Q: What does DFT (r2SCAN) give for the (201) surface of AgCaO2 (space group Cmme, no. 67) (O-terminated, with Ca2Ag2O2 beneath)?
A: The surface energy is 0.7 J m⁻².

Q: What does DFT (r2SCAN) give for the (10-10) surface of InNiY (space group P-62m, no. 189) (Y-terminated, with Ni beneath)?
A: The surface energy is 1.5 J m⁻².